Computed values

formula, space group, theory, birefringence at long wavelengths, birefringence at 589 nm, onset of direct absorption at 1 per μm [eV]
trigonal KLiBiF6, P-31c, r2SCAN shifted to the HSE06 gap, 0.125, 0.142, 1.60
monoclinic Fr3BiF7, Cm, r2SCAN shifted to the HSE06 gap, 0.056, 0.038, 1.47
monoclinic Ba3NS, C2/c, r2SCAN+rVV10 shifted to the HSE06 gap, 0.389, 0.676, 0.41